First-principles data

Ti2RuAl (P4/mmm) / GGA-PBEsol / elastic-constant Debye temperature TD 395.6 K
CdZnSSe (P3m1), on the lattice of HgZnSSe / PET-OMAD-S (machine-learned potential) / compression modulus 57 GPa
omega-phase titanium, +0.5% uniaxial strain along [1-100] / GGA-PBEsol / electron-phonon coupling strength λ 0.474 / conduction-electron mean free path at 300 K 3.207 nm; vs expt.: unstrained Ti (P63/mmc): electron–phonon coupling constant 0.38 (by McMillan's formula, from Tc and Debye temperature, mu* = 0.13)
cubic SrRh2 (Fd-3m) / GGA-PBE / volume per atom 19.4 Å³/atom
scheelite-type BaWO4 (I41/a) / GGA-PBEsol (remark: doubtful) / mass density 6.481 g/cm3; vs expt.: density 6.4 g/cm³ (tetragonal)
B2AsSb (R3m) / PBEsol on HSE06 bands + SOC / μh in the basal plane at 300 K 4097 cm²/Vs / hole mobility parallel to c at T = 300 K 1224 cm²/Vs / hole mobility along the stress direction at 300 K 1224 cm²/Vs / 300 K mobility of holes averaged over directions perpendicular to the stress 4097 cm²/Vs
hcp osmium / r²SCAN / ρλ along the c-axis 4.353 10⁻¹⁶ Ω m²
cubic Ga4SbAs3 (P-43m) / PET-OMAD-S (machine-learned potential) / compression modulus 60 GPa